First-principles data

| compound | case | theory | remark | kinetic energy of OH along the surface normal at t = 5.57 fs [eV] | kinetic energy of OH along the surface normal at t = 11.6 fs [eV] | kinetic energy of OH along the surface normal at t = 17.11 fs [eV] | kinetic energy of OH along the surface normal at t = 24.38 fs [eV] | kinetic energy of OH along the surface normal at t = 32.21 fs [eV] | kinetic energy of OH along the surface normal at t = 39.7 fs [eV] |
|---|---|---|---|---|---|---|---|---|---|
| hydroxylated α-Al2O3(0001), with 15.3 bridging OH per nm² | recoil ejection of OH from the surface, single trajectory, recoil energy 8.56 eV, whole OH group kicked along the outward surface normal, 2 O–Al bonds to the surface, group's O atom 0.86 Å below the topmost atom, 1.37 nm² cell, 0 K | r²SCAN molecular dynamics | the fragment may still share charge with the slab where its flight was stopped | 7.57 | 6.13 | 5.15 | 4.22 | 3.53 | 3.06 |